Boltzmann equation in PET-OMat, on a structure that the potential relaxed and DFT didn't predicts that MgMnO3 [R-3] (temperature: 300) has an average fractional linewidth Γ/ω at T = 300 K from the phonon BTE with an ML potential of 0.90 %, a proportion of lattice thermal conductivity due to interband phonon tunnelling at 300 K (Boltzmann transport, machine-learned interatomic potential) of 2.00 %, a proportion of heat-carrying phonon scattering due to 4-phonon interactions at 300 K (Peierls-Boltzmann equation, machine-learning force field) of 5.0 % and a phonon mean free path at which the normalized cumulative κL reaches 0.5 (BTE with an MLFF, T = 300 K) of 43.2 nm.